Tl2MgTe2 [P-3m1] by r2SCAN+rVV10 => D_calc 7.18 g cm⁻³, cohesive energy per atom 2.86 eV per atom, DOS(E_F) 0.07 per eV per atom
magnesium silicofluoride (MgSiF6) [No. 149] by r²SCAN => heat of formation -3.6 eV per atom
V2AlLiO4 [No. 10] by r2SCAN+U => maximum local magnetic moment 2.18 Bohr magnetons
Li6AsF3 [P4/nmm] by r²SCAN => D_calc 2.36 g cm⁻³, ΔE vs. competing phases 119 meV/atom, cohesive energy per atom 3.61 eV per atom
FeNbAs [No. 189] by PBE => heat of formation -0.4 eV per atom
Li2CrO3 [C2/c] by r2SCAN+U => calculated electronic band gap 1.9 eV
Ba5Zn2ON4 [I4/mmm] by r²SCAN => calculated electronic band gap 0.7 eV
Rh5B4 [No. 194] by PBE => magnetic moment per atom 0.0 μ_B/atom